First-principles data

Q: What does r2SCAN+rVV10 give for a full inhibitor layer of butylamine (bound by BuNH2 → C4H10N* + ½ H2) on bare TiN(100) slab (in-plane cell area 1.78 nm², areal density of 5.6 molecules/nm²)?
A: The ⟨d(N–Ti)⟩ for bonds to the surface is 1.93 angstrom, the mean fragment charge (Bader) for the largest adsorbed piece of a molecule is -0.51 e and the shift in the slab cell's dipole moment on inhibitor coverage, relative to the uninhibited surface (positive end towards vacuum counted as positive) is -0.14 e Å.